Compound & Symmetry & Case & Method & V/N [A^3/atom] \\
\hline
full-Heusler TiFe$_{2}$Ge & Fm$\bar{3}$m & - & DFT-PBEsol & 12 \\
ordered Cd$_{0.25}$Zn$_{0.75}$Se & R3m & under 3 GPa pressure & DFT (LDA) & 22 \\
Ca3CoO6 & C2/m & - & DFT-PBEsol & 12 \\
LaYO$_{4}$ & P1 & +4.5% biaxial strain parallel to (010) & TM & 15 \\